Computed values

Formula	Case	Method	Remark	⁷¹Ga QCC (C_Q) [MHz]
amorphous InGaZnO4	Ga atom (bonded to 4 O; 3.63 Å from the defect) at interstitial H (charge -1; as H on metal; nearest metals Zn at 1.7 Å, Ga at 1.7 Å, Zn at 2.7 Å, Ga at 3.2 Å and Ga at 3.2 Å)	LAK on r2SCAN geometries	such values missed their lab check; a learned potential made the glass; usually not the lowest form at this charge	21.7